F-terminated α-cristobalite SiO2(101) (4.9 F nm⁻²), etch step (*O)3SiF + H(g) → (*O)2SiHF + *O• (H• breaking the Si-O back bond, from the Si side), 1.63 nm² cell; rev-vdW-DF2//r2SCAN+rVV10 (remark: r2SCAN+rVV10 missed its lab check on barriers; a lower path may exist; semilocal DFT tends to lower or remove radicals' barriers; the saddle may be that of another motion); activation energy from the adsorbed state: 1.70 eV; overall Ea (max. rise from any state to a later state): 1.70 eV